Calculated properties

* rhombohedral cadmium metastannate, ε_[11-20] = -2%, uniaxial: HSE06 cell parameter along the c axis 15.16 Å, volumetric mass density 7.175 g/cm^3, mean nearest-neighbor separation 2.073 Å, min. Cd–1NN distance 2.210 Å, longest Cd bond length in the first coordination shell 2.526 Å, average Poisson strain 0.764 %; vs measured: unstrained CdSnO3 (ilmenite, R-3): a = 5.453, c = 14.96 Å (298 K); unstrained CdSnO3 (perovskite type, Pnma): density = 7.615 g/cm³ (X-ray cell volume)
* HfV2WO10 [No. 75]: r2SCAN cell parameter along the c axis 3.996 Å, mean nearest-neighbor separation 1.752 Å, longest W bond length in the first coordination shell 1.908 Å
* AgCuInGaSe4 [No. 82], +1% equibiaxial strain in (100): HSE06 cell parameter along the c axis 11.51 Å, volumetric mass density 5.546 g/cm^3, mean nearest-neighbor separation 2.486 Å, min. In–1NN distance 2.613 Å, longest In bond length in the first coordination shell 2.615 Å, lattice strain perpendicular to the (100) planes -1.331 %
* PtLi8 [No. 139], -2.4% equibiaxial strain in (001): r2SCAN cell parameter along the c axis 4.201 Å, volumetric mass density 2.769 g/cm^3, mean nearest-neighbor separation 2.602 Å, min. Pt–1NN distance 2.636 Å, longest Pt bond length in the first coordination shell 2.773 Å
* Hf2GaN [No. 166], ε_[11-20] = -0.5%, uniaxial: r2SCAN cell parameter along the c axis 20.76 Å, volumetric mass density 12.01 g/cm^3, mean nearest-neighbor separation 2.389 Å, min. N–1NN distance 2.231 Å, longest N bond length in the first coordination shell 2.237 Å, average Poisson strain 0.132 %
* ScPd2Ga4 [No. 166], ε_[11-20] = +2%, uniaxial: r2SCAN cell parameter along the c axis 21.32 Å, volumetric mass density 7.597 g/cm^3, mean nearest-neighbor separation 2.583 Å, min. Ga–1NN distance 2.544 Å, longest Ga bond length in the first coordination shell 3.014 Å, average Poisson strain -0.673 %
* MgHgZnSe3 [No. 186], at 6 gigapascals: HSE06 (remark: doubtful: two programs disagree under PBEsol) cell parameter along the c axis 20.07 Å
* ScZn3AlO6 [No. 160], -2.25% equibiaxial strain in (11-20): HSE06 cell parameter along the c axis 40.30 Å, volumetric mass density 4.981 g/cm^3, mean nearest-neighbor separation 1.925 Å, min. O–1NN distance 1.852 Å, longest O bond length in the first coordination shell 2.135 Å, lattice strain perpendicular to the (11-20) planes 2.316 %
* Li2CaAg2P2 [No. 166], -2.4% equibiaxial strain in (10-10): r2SCAN cell parameter along the c axis 22.19 Å, volumetric mass density 4.661 g/cm^3, mean nearest-neighbor separation 2.573 Å, min. Li–1NN distance 2.494 Å, longest Li bond length in the first coordination shell 3.352 Å, lattice strain perpendicular to the (10-10) planes 1.602 %
* AuO2F [No. 20]: r²SCAN+D3(BJ) cell parameter along the c axis 4.228 Å, volumetric mass density 7.546 g/cm^3, mean nearest-neighbor separation 1.686 Å
* Ca3Ag2Ga [No. 123], -2% equibiaxial strain in (100): r2SCAN cell parameter along the c axis 11.14 Å, volumetric mass density 4.640 g/cm^3, mean nearest-neighbor separation 3.153 Å, min. Ag–1NN distance 3.158 Å, longest Ag bond length in the first coordination shell 3.170 Å, lattice strain perpendicular to the (100) planes 1.751 %
* Mg3BN3 (magnesium boron nitride) [No. 123], +1.5% equibiaxial strain in (100): HSE06 cell parameter along the c axis 7.977 Å, volumetric mass density 2.735 g/cm^3, mean nearest-neighbor separation 1.763 Å, min. Mg–1NN distance 2.042 Å, longest Mg bond length in the first coordination shell 2.270 Å, lattice strain perpendicular to the (100) planes -0.334 %; vs measured: Mg3BN3 (hexagonal, Mg3BN3(I), low-pressure phase, P63/mmc): density = 2.4 g/cm³ (calculated from lattice parameters)